Calculated properties

formula & symmetry & system & theory & result \\
\hline
AlRh$_{2}$Ta(110) slab & P4/mmm, #123 & t$_{film}$ = 8.1 Å & DFT-PBEsol & density of electronic states g(E) within roughly 0.2 eV on either side of the Fermi level 0.760 states/eV per atom \\
Ni$_{4}$Nb & Imma, #74 & - & DFT-PBEsol & density of electronic states g(E) within roughly 0.2 eV on either side of the Fermi level 0.535 states/eV per atom \\
TiCu4 & Pnma & (001) surface, 19.2 Å film & r²SCAN+rVV10 & density of electronic states g(E) within roughly 0.2 eV on either side of the Fermi level 0.482 states/eV per atom \\
Sc6ZnAl5 & Cmmm & (010) surface, 14.2 Å film & DFT-r2SCAN & density of electronic states g(E) within roughly 0.2 eV on either side of the Fermi level 0.509 states/eV per atom \\
ZrPd2Sb & P63/mmc & (10-10) surface, 11.5 Å film & HSE03 & density of electronic states g(E) within roughly 0.2 eV on either side of the Fermi level 0.271 states/eV per atom \\
Fe8Al3 & R-3m & (10-11) surface, 3.4 Å film & DFT-r2SCAN & density of electronic states g(E) within roughly 0.2 eV on either side of the Fermi level 0.661 states/eV per atom; electron spin polarization in an energy window around E$_{F}$ -33.82 %; max. atomic spin moment m$_{s}$ 2.944 μ_B \\
Pt$_{8}$Ru & I4/mmm, #139 & - & r²SCAN+SOC & density of electronic states g(E) within roughly 0.2 eV on either side of the Fermi level 1.563 states/eV per atom \\
Ni$_{2}$Ti(10$\bar{1}$0) slab & P6$_{3}$/mmc, #194 & t$_{film}$ = 8.1 Å & DFT-HSE06 & density of electronic states g(E) within roughly 0.2 eV on either side of the Fermi level 0.783 states/eV per atom \\
AuRh$_{2}$Zr$_{2}$(100) slab & P4/mbm, #127 & t$_{film}$ = 3.7 Å & DFT-r2SCAN & density of electronic states g(E) within roughly 0.2 eV on either side of the Fermi level 1.264 states/eV per atom \\
ZnMn$_{2}$C(11$\bar{2}$0) slab & R3m, #160 & t$_{film}$ = 8.4 Å & DFT (LDA) & density of electronic states g(E) within roughly 0.2 eV on either side of the Fermi level 0.758 states/eV per atom; electron spin polarization in an energy window around E$_{F}$ 3.95 %; max. atomic spin moment m$_{s}$ 2.700 μ_B \\
SrPtGa3 & I4mm & (100) surface, 8.7 Å film & r²SCAN+SOC & density of electronic states g(E) within roughly 0.2 eV on either side of the Fermi level 0.439 states/eV per atom \\
TiMg & P4/nmm, #129 & - & DFT-HSE06 & density of electronic states g(E) within roughly 0.2 eV on either side of the Fermi level 0.378 states/eV per atom; average v$_{F}$ 4.484 10⁵ m/s \\